First-principles data

| crystal | space group | method | average energy of a set of vacancies [eV] |
|---|---|---|---|
| HfNiSi | Pnma, #62 | r2SCAN meta-GGA | 2.50 |
| L12 In₃Sc | - | r2SCAN meta-GGA | 0.30 |
| IrSiTi | Pnma, #62 | r2SCAN meta-GGA | 2.11 |
| Er₂Ni₃Si₅ | Ibam, #72 | r2SCAN meta-GGA | 1.35 |
| Al₄HoNi | Cmcm, #63 | r2SCAN meta-GGA | 1.35 |
| Al₄FeTh | Pmma, #51 | r2SCAN meta-GGA | 1.50 |
| G-phase Co₁₆Sc₆Si₇ | - | r2SCAN meta-GGA | 1.81 |
| Al₉Co₂Rb | P6/mmm, #191 | r2SCAN meta-GGA | 1.78 |
| UCr2Al20 | Fd-3m | r2SCAN meta-GGA | 0.71 |
| AlMn₂ | I4/mmm, #139 | r2SCAN meta-GGA | 1.77 |
| HoNi₅Zn₇ | Imm2, #44 | r2SCAN meta-GGA | 1.07 |
| CaAu2Si | Cmcm | r2SCAN meta-GGA | 0.87 |